Computed values

* Fe$_3$Rh$_2$ [R-3m, no. 166]: DFT (r2SCAN) cell volume per atom 13.1 Å³/atom
* Fr$_4$InCrCl$_8$ [Cmmm, no. 65]: r²SCAN+U heat of formation -1.83 eV/atom
* Sc$_2$TaReC$_4$ [Immm, no. 71]: DFT (PBE) heat of formation -0.30 eV/atom
* CoMn$_3$O$_4$ [Pm, no. 6], transition: Curie: r²SCAN+U fit to orders Weiss temperature θ from a fit to spin-configuration energies -831 K
* SrBiO2Br [P21/m]: hybrid DFT (HSE06) theoretical band-gap energy 4.52 eV
* AgHgOI [Pmma, no. 51]: r²SCAN+rVV10 cell volume per atom 24.0 Å³/atom
* K$_4$PbO$_3$ [P-1, no. 2]: DFT (PBEsol) calculated density 3.69 g/cm³
* ZnBe$_4$S$_5$ [I-4, no. 82]: DFT (r2SCAN) bulk modulus 93 GPa
* V$_3$Cr [Fm-3m, no. 225]: DFT (PBE) calculated density 6.60 g/cm³, energy relative to the most stable decomposition products 9 meV/atom, cohesive energy (E$_{coh}$) 5.10 eV/atom, DOS at the Fermi level 1.44 per eV per atom
* HClO [P2$_1$2$_1$2$_1$, no. 19]: r²SCAN+D4 theoretical minimum vertical gap between the valence and conduction bands 3.05 eV
* K$_3$Mo$_2$O$_7$Br [P6$_3$/mmc, no. 194]: r²SCAN+rVV10 cell volume per atom 18.1 Å³/atom
* wolframite-type ScTaO$_4$: DFT (r2SCAN) calculated density 6.89 g/cm³, energy relative to the most stable decomposition products -71 meV/atom, cohesive energy (E$_{coh}$) 7.37 eV/atom
* ordered CsI$_{0.25}$Cl$_{0.75}$ [P4/mmm, no. 123]: DD-RSH-CAM with spin-orbit coupling theoretical DD-RSH-CAM minimum direct gap minus fundamental gap 0.00 eV
* SrThN$_4$ [C2/m, no. 12]: DFT (r2SCAN) calculated density 7.33 g/cm³, energy relative to the most stable decomposition products 163 meV/atom, cohesive energy (E$_{coh}$) 5.36 eV/atom, DOS at the Fermi level 0.41 per eV per atom
* La$_2$Ni$_2$O$_5$ [Imm2, no. 44]: r²SCAN+U largest atomic magnetic moment 1.53 μB, spontaneous magnetization 0.00 T, lowest energy among non-FM spin configurations, referenced to FM -91 meV per magnetic atom
* GeTe2 [I-42d]: r²SCAN+rVV10 G-modulus 9.6 GPa, modulus of elasticity 24.1 GPa
* In$_2$Se$_3$ [Cc, no. 9], gap: G0W0, wavelength: 589, thickness: 500: DFT (r2SCAN) theoretical Kane parameter E$_p$ for the transition across the lowest direct bandgap 1.89 eV
* CaBe(CO$_3$)$_2$ [C2, no. 5]: DFT (r2SCAN) optical dielectric constant calculated with r2SCAN 2.33
* Na2BaSn [P63/mmc]: r²SCAN+rVV10 cell volume per atom 37.2 Å³/atom
* Nb$_2$Ni$_3$CdSn$_3$ [Imm2, no. 44]: DFT (r2SCAN) cell volume per atom 18.2 Å³/atom
* Cs$_3$Fe$_4$F$_{12}$ [Cm, no. 8]: r²SCAN+rVV10 cell volume per atom 16.5 Å³/atom
* ordered MnSb$_{0.25}$As$_{0.75}$ [P-6m2, no. 187]: DFT (r2SCAN) magnetization M 1.85 Bohr magnetons per atom
* SrBi$_2$O$_6$ [P-31m, no. 162]: hybrid DFT (HSE06) theoretical band-gap energy 2.80 eV [expt.: optical gap 2.0 eV (diffuse reflectance)]
* LiAgCuMnO$_4$ [Pm, no. 6]: r²SCAN+U cell volume per atom 10.7 Å³/atom
* Ba$_3$ThSnS$_7$ [P6$_3$, no. 173]: DFT (r2SCAN) heat of formation -1.91 eV/atom
* As2S3 [P4132]: DFT (r2SCAN) heat of formation -0.13 eV/atom [expt.: As2S3 (phase not stated): formation enthalpy -20 kcal/mol, or -0.173 eV/atom (298 K)]
* Sr$_2$PtH$_5$ [Cmmm, no. 65]: DFT (r2SCAN) cell volume per atom 13.7 Å³/atom
* Nb2AuC [P63/mmc]: linear response in r²SCAN r2SCAN electron-phonon coupling strength 0.50
* Mn$_3$CN [I4mm, no. 107]: DFT (r2SCAN) cell volume per atom 10.3 Å³/atom
* Lu$_2$ThWO$_8$ [I-4, no. 82]: DFT (r2SCAN) heat of formation -3.43 eV/atom
* β-RuP4 [P-1]: hybrid DFT (HSE06) theoretical band-gap energy 1.92 eV [expt.: band gap 0.64 eV (h, triclinic, powder, 400 to 550 K, thermal gap, twice the resistivity activation energy, resistivity vs temperature)]
* NaFe(SeO4)2 [C2/m]: DFT (PBE) magnetization M 0.00 Bohr magnetons per atom